Simulation summary

ordered K0.5Na0.5ZnHTe (P21/m) by r²SCAN+rVV10 → formation energy -0.6 eV per atom
Al3VO6 (P21/m) by r²SCAN+U → formation energy -3.1 eV per atom
In2W2O7 (P21/c) by r²SCAN+U+rVV10 → formation energy -1.8 eV per atom
ScTi3Ni3Pt9 (P4/mmm) by r2SCAN → formation energy -0.9 eV per atom
Bi3AsS6 (P21/m) by HSE06+D3 → formation energy -0.3 eV per atom
Hf3C2Te2 (R-3m) by r²SCAN+D4 → formation energy -0.9 eV per atom
K2ScSbSe4 (R-3m) by r²SCAN+rVV10 → formation energy -1.3 eV per atom
ordered Ga0.5Al0.5BO3 (P2/c) by r2SCAN → formation energy -2.6 eV per atom